First-principles data

1. bare copper(111), H2O adsorbed on a full inhibitor layer of octylphosphonic acid (bound by OctPO3H2 → PC8H18O3* + ½ H2; 5.4 per nm²), 1.48 nm² cell, gas at 10 Pa: transition-state theory on optB88-vdW//r2SCAN+rVV10 (remark: r2SCAN+rVV10 missed its lab check on layers' densities and losses; includes a rearrangement of the surface) log10 θ_mol,eq (fractional, non-reactive) at 250 °C -12.4